Computed values

| crystal | case | functional | remark | longest Ir-P bond length within the adsorbate [Å] | longest F-P bond length within the adsorbate [Å] | Ir-H bond length within the adsorbate [Å] |
|---|---|---|---|---|---|---|
| IrH(PF3)4 adsorbed on Ir(111) precovered with 5.6 CO per nm² | 1.61 nm² cell | rev-vdW-DF2 | an adsorbed state may be short-lived | 2.25 | 1.58 | 1.63 |